Calculated properties

| compound | system | functional | remark | N 1s BE (vs. E_vac of the adsorbate-free surface, one-point calibration to experiment) [eV] |
|---|---|---|---|---|
| α-cristobalite SiO₂(101) slab with single (Q3) silanols at a coverage of 4.9 nm⁻² | N atom (in C8H19MoN2S; bonded to C and Mo; one of 2 alike) of the adsorbed product of the step O-Mo(NtBu)2(NMe2)* + H2S → O-Mo(NtBu)2(SH)* + HNMe2 (earlier: Mo(NtBu)2(NMe2)2 binds at O-H and loses NMe2 as HNMe2), coverage = 0.61/nm2 | HSE06 ΔSCF on r2SCAN+rVV10 geometries | its lab check passed, but had no case like this; the product may have lower forms | 403.11 |